DFT results

At the r²SCAN level, rhombohedral InPdSe<sub>2</sub> in #166 shows a magnetic moment per atom of 0.00 μB per atom.
At the r²SCAN+rVV10 level, the rhombohedral Zr<sub>2</sub>CCl (0001) surface in #166 shows a work function φ of 4.18 eV.
According to r²SCAN+rVV10, pyrochlore Hf<sub>2</sub>Y<sub>2</sub>O<sub>7</sub> has a mass density of 7.57 g/cm³, an energy above the convex hull of competing phases of 35 meV per atom and a cohesion energy of 7.71 eV atom⁻¹.
At the r²SCAN level, monoclinic Nb<sub>5</sub>CrAsTe<sub>7</sub> in #6 shows a modulus of rigidity (G) of 36 GPa and an E-modulus of 88 GPa.